Simulation summary

Zn-Hf co-doped wurtzite GaN with 8.33% Zn and 8.33% Hf on the cation sites, (0001)-oriented film at 0% biaxial strain, single Ga40Zn4Hf4N48 special quasirandom structure, monodomain
functional: r2SCAN+rVV10
remark: this method missed its lab check
piezoelectric constant d33,f of a clamped film (along its normal): 3.55 pm/V

polar orthorhombic (Pca21) Hf0.5Zr0.5O2 with Ba on 6.25% of the cation sites and compensating vacancies on 3.12% of the O sites, (111) film at +2% biaxial strain, one quasi-random Hf15Zr15Ba2O62 cell, single domain, axis 1 the long one and 3 along the polarization as counted from fluorite
functional: r2SCAN
remark: not checked against measurements; the polar phase is strongly distorted; functionals disagree widely
piezoelectric constant d33,f of a clamped film (along its normal): 0.27 pm/V

polar orthorhombic (Pca21) Hf0.5Zr0.5O2 with Ge on 6.25% of the cation sites, (111) film, +1% biaxial strain, Hf15Zr15Ge2O64 SQS cell, single domain, axis 1 = long axis, axis 3 ∥ P (fluorite reference)
functional: r2SCAN+rVV10
remark: not checked against measurements
piezoelectric constant d33,f of a clamped film (along its normal): -2.72 pm/V

Sr-doped polar orthorhombic ZrO2 (Pca2₁) with Sr on 3.12% of cation sites and charge-compensating vacancies on 1.56% of O sites, (111) film, +2% biaxial strain, Zr31SrO63 SQS cell, single domain, axis 1 = long axis, axis 3 ∥ P (fluorite reference)
functional: PBEsol
remark: not checked against measurements
piezoelectric constant d33,f of a clamped film (along its normal): -0.52 pm/V